Simulation summary

- Mo$_{2}$WS$_{3}$Te$_{3}$, sheet: PET-OMAD-S (machine-learned potential) (remark: doubtful: the cell and its end members may not have kept one structure) alloy formation energy referenced to the corresponding MoSTe and WSTe sheets -2.094 meV per atom
- MoW2S3Te3, sheet: Stillinger-Weber (force field) (remark: doubtful: the cell and its end members may not have kept one structure) alloy formation energy referenced to the corresponding MoSTe and WSTe sheets -0.008 meV per atom